First-principles data

| compound | space group | case | theory | result | experiment |
|---|---|---|---|---|---|
| ScLiH2F2 | #160 | - | optB88-vdW | formation energy -2.14 eV/atom | - |
| Si | - | - | PBE | shear modulus (Hill average) 62.12 GPa; Young's modulus (Hill average) 151.1 GPa; energy relative to the C2/m structure -69.25 meV/atom; Poisson's ratio (Hill average) 0.216; Vickers hardness (empirical estimate) 9.380 GPa | shear modulus = 65.97 GPa (298 K), Young's modulus = 162 GPa, Poisson's ratio = 0.28 (cubic), Knoop hardness = 1150 kgf/mm² (cubic, 298 K) |
| Hf2CoPt2Si4 | #44 | - | PBE | formation energy -0.47 eV/atom | - |
| Mg2LaTaO6 | #148 | biaxial ε∥ = +2%, (0001) plane | PBEsol | strain normal to the (0001) plane -1.313 % | - |
| CdAs2 | I4122 | - | CHGNet 0.3.0 (machine-learned potential) | lowest optical phonon at the zone centre (negative if imaginary) 27.13 cm⁻¹ | - |
| InCu7O4 | #12 | biaxial ε∥ = +2.4%, (001) plane | optB88-vdW | calculated smallest direct gap 0.800 eV | - |
| PbAl2Te4 | #97 | - | HSE06@PBE | calculated smallest direct gap 1.531 eV | - |
| FePtNi6 | #123 | applied [100]–[001] shear of +2.25% | PBE | density of states within about 0.2 eV of the Fermi level 1.184 states/eV per atom; spin polarisation near the Fermi level -65.30 %; largest spin moment on one atom 2.899 μB | - |
| Ta3Si3CGe5 | #156 | - | PET-OMat-S (machine-learned potential) | shear modulus (Hill average) 16.95 GPa; Young's modulus (Hill average) 47.70 GPa; elastic constant C11 89.19 GPa; elastic constant C12 67.27 GPa; elastic constant C13 89.54 GPa; elastic constant C33 183.8 GPa | - |
| WMoS4 | #6 | biaxial ε∥ = +2.4%, (001) plane | GFN1-xTB (tight binding) | density of states within about 0.4 eV of the Fermi level 0.350 states/eV per atom | - |
| Pb3SnO4 | #6 | biaxial ε∥ = -2%, (001) plane | HSE06@PBE | calculated smallest direct gap 2.498 eV | - |
| MoAg | #65 | uniaxially strained by -3% along [100] | PBE | density of states within about 0.2 eV of the Fermi level 0.665 states/eV per atom; mean Fermi velocity 5.642 10⁵ m/s | - |